Calculated properties

Formula & Symmetry & Case & Functional & Remark & Result \\
\hline
indium gallium zinc oxide & #10 & aluminum–vacancy complex (Al$_\text{Zn}$–V$_\text{Ga}$), an ordered alloy & DFT-HSE06 & the host may rearrange around Al_Zn–v_Ga(+1); Al_Zn–v_Ga can rearrange into a lower defect & net spin moment (charge +1) 1 μB \\
c-diindium trioxide & - & germanium–fluorine complex (Ge$_\text{In}$–F$_\text{i}$) & DFT-r2SCAN & Ge_In–F_i can rearrange into a lower defect & transition level above valence band (+1/0) 0.01 eV \\
scheelite-type yttrium vanadate & - & nitrogen at the oxygen position & DFT-HSE06 & further charges may be stable & transition level above valence band (0/-1) 2.06 eV; transition level below conduction band (0/-1) 2.34 eV \\
Hf$_3$Ge$_2$ & #127 & As at infinite dilution & DFT-r2SCAN & it replaces Ge & heat of solution at saturation 0.04 eV; change of volume -0.6 Å³ per solute atom \\